Computed values

Q: What does rVV10 give for Sn2WMoTe8 (P3m1)?
A: The density of states within about 0.4 eV of the Fermi level is 0.437 states/eV per atom.

Task: estimate the HSE06 result for Cs₂AgBr (P4/mmm) (lattice parameters set to Cs₂AgI values).
Answer: mean distance to the nearest neighbour 3.964 Å and mean distance from the Br site to its 8 nearest neighbours 3.921 Å

Q: What does PET-MAD-S 1.6 (machine-learned potential) give for NaYSeTe (I2₁2₁2₁) ((001) plane strained biaxially by +0.8%)?
A: The energy relative to the unstrained cell is 0.805 meV/atom and the mean in-plane stress, positive in tension is 0.492 GPa.

Q: What does MS0 give for BSbO₄ (F4̄3m)?
A: The volume is 18.3 Å³ per atom.